{"compound": "Ge1 Ni4 Zn3 (100) surface", "space_group": "I4/mmm", "system": "5.7 Å film", "method": "r²SCAN", "work function φ [eV]": 4.68}
{"compound": "Rh2 Sn1 Y3", "system": "(101) film, about 10 Å thick (on the ordered crystal's own axes), with Ir for the outermost Rh", "method": "BLYP", "work function φ [eV]": 2.43}
{"compound": "Al1 In1 S3", "space_group": "R3c", "method": "SCAN", "remark": "doubtful: it includes the strain energy of another functional's geometry", "enthalpy of formation [eV atom⁻¹]": -0.98}
{"compound": "ordered Rb0.2K0.8F (010) surface", "space_group": "C2/m", "system": "7.6 Å film", "method": "HSE", "calculated E_g^dir [eV]": 6.284}
{"compound": "FePd2Cu", "space_group": "I4/mmm", "system": "(100) surface, 5.8 Å film", "method": "HSE", "remark": "doubtful: the cells may be in different spin or electronic states, so their differences needn't come from the stated change", "electronic density of states near the Fermi level (within about 0.2 eV) [states/eV per atom]": 0.243, "spin polarisation of the electronic states near the Fermi level [%]": -22.29, "maximum site-projected spin moment [μ_B]": 3.600}
{"compound": "Ag1 Br4 Cs5", "space_group": "I4/mmm", "method": "PET-OMat-S (machine-learned potential)", "Hill shear modulus [GPa]": 4.39, "Young's modulus E in the Hill approximation [GPa]": 11.29, "elastic stiffness constant C11 [GPa]": 14.56, "elastic stiffness constant C12 [GPa]": 8.84, "elastic stiffness constant C13 [GPa]": 2.93, "elastic stiffness constant C33 [GPa]": 20.25}
{"compound": "hcp Cd", "space_group": "P63/mmc", "system": "neutral C interstitial, 36-atom cell, from the pure elements", "method": "LDA", "remark": "doubtful: it includes the strain energy of another functional's geometry", "formation enthalpy [eV]": 4.14}
{"compound": "Eu1 K1 S4 Si1", "space_group": "P2_1/m", "system": "Sb_Si defect, 1 in 4", "method": "SCAN+rVV10", "remark": "doubtful: it includes the strain energy of another functional's geometry", "substitution energy E_sub [eV]": 1.89}